Q: What does LDA give for a (0 1 0) slab of Al3BP3As [Pmm2, orthorhombic] (slab thickness = 9.3 Å)?
A: The electron affinity (EA) is 5.1 eV.